[PET-OMat-S (machine-learned potential)] CoNiCd2 [P4/mmm]: incompressibility = 105 GPa
[DFT-PBEsol] tetragonal Ru₃Ni₂Al₅ [P4/mmm, tetragonal]: incompressibility = 197 GPa
[BEEF-vdW] monoclinic MgAs₄ [P2₁/c, monoclinic]: incompressibility = 43 GPa
[DFT-PBEsol] orthorhombic TiTaSi₂ [Immm, orthorhombic]: incompressibility = 166 GPa
[DFT-PBEsol] NiAsS [Pmn21]: incompressibility = 130 GPa
[SevenNet-l3i5 (machine-learned potential)] trigonal Mg₂HgZn₃S₆ [P3m1, trigonal]: incompressibility = 61 GPa
[DFT-HSE06] tetragonal CdY₂Ag [P4/mmm, tetragonal]: incompressibility = 62 GPa
[DFT-PBEsol] RbHCl2 [I4/mcm]: incompressibility = 14 GPa
[PET-MAD-S 1.6 (machine-learned potential)] hexagonal Ti₃IrAgIn₃ [P6̄, hexagonal]: incompressibility = 117 GPa
[DFT-PBEsol] NaScMnCl6 [P312]: incompressibility = 22 GPa
[Stillinger-Weber (force field)] orthorhombic Cd₃ZnTe₂S₂ [Pmm2, orthorhombic]: incompressibility = 55 GPa
[PET-OMAD-S (machine-learned potential)] orthorhombic TiNb₃B₄ [Pmm2, orthorhombic]: incompressibility = 220 GPa
[DFT-PBEsol] Ca2BiSbO6 [R-3]: incompressibility = 125 GPa
[DFT-r2SCAN] hexagonal RuRh [P6̄m2, hexagonal]: incompressibility = 313 GPa
[MACE-MPA-0 (machine-learned potential)] trigonal RbScHgBr₆ [P312, trigonal]: incompressibility = 10 GPa
[MACE-MPA-0 (machine-learned potential)] hexagonal Ru₃Ni₃Ge₂Si [P6̄2m, hexagonal]: incompressibility = 204 GPa